We ran PBEsol on the band of the O-H stretch of OH bonded to Si (one mode per cell) at the reacting site after the step O-SiH2I* + H2O → O-SiH2(OH)* + HI (earlier: SiH2I2 binds at O-H and loses I as HI) on hydroxylated α-cristobalite SiO2(101) (single silanols, 4.9 OH/nm²) (cell covering 1.6 square nanometres) (remark: the product may have lower forms) and found that its average length of the stretching bonds is 0.976 Å.

When the band of the Si-H stretch of SiH bonded to Ge and two Si (one mode per cell) at the reacting site before the step SiH4(g) → SiH3* + H* (at two bonded surface atoms (bare Ge and bare Ge)) on otherwise H-terminated Si(110) (cell covering 1.3 square nanometres) is calculated with rev-vdW-DF2, the average length of the stretching bonds is 1.511 Å.